According to r²SCAN + SOC, RuMnSrP₂ [#119] has an orbital moments (spins along [0.12 0 1], Mn) of 0.021 μB, an orbital moments (spins along [0.12 0 1], Ru) of 0.001 μB and an orbital moments (spins along b, Mn) of 0.025 μB.

According to r2SCAN, AuBaGe [#194] has a daylight through a 10 nm film of 36 %.

According to r2SCAN, Ca2YAg [P4mm] has a shear modulus of 15.3 GPa and a universal anisotropy index of 1.1.

At the r2SCAN level, PdNb₅Ti₆ [#71] (remark: The state that began with all its spins parallel has lost its moments, and lies 1.5 meV per spin above this order in r2SCAN, which is far less than parallel spins do in the model. So its spins don't follow the model, and none of these values can be relied on) shows a Neel temperature of 98 K and a mean field temperature of 129 K.

At the r²SCAN + SOC level, Co₉Ta₂Hf [#166] shows a magnetic anisotropy constant of 1.19 MJ/m³, a magnetic anisotropy energy of 0.13 meV per magnetic atom, a magnetic anisotropy field of 3.0 T, a magnetic hardness parameter of 1.21 and a bound on the energy product of 203 kJ/m³.

According to r²SCAN+U, Rb2NaNiF6 [I4/mmm] has a field gradient Vzz (Rb) of 1.56 ×10²¹ V/m², a quadrupole coupling size (Rb) of 5.04 MHz, a highest NQR line (Rb) of 2.52 MHz and a field gradient Vzz (Na) of -0.89 ×10²¹ V/m².

At the r²SCAN with HSE06 band edges level, Hf substituting for Zn (Hf_Zn) in GaInZnO₄ [#160] (at the allowed chemical potentials that minimize its formation energy) (remark: further charges may be stable) shows a formation energy with Fermi level at valence band top (charge +2) of -4.70 eV, a formation energy with Fermi level at valence band top (charge +1) of -1.80 eV and a formation energy with Fermi level at valence band top (charge 0) of 1.18 eV.

At the r²SCAN with HSE06 band edges level, Mg substituting for In (Mg_In) in In₂BaO₄ [#11] (Wyckoff 2e, fractional coordinates (0.84, 0.25, 0.89), defect formation energy minimized over allowed chemical potentials) shows a formation energy with Fermi level in mid gap of 0.68 eV.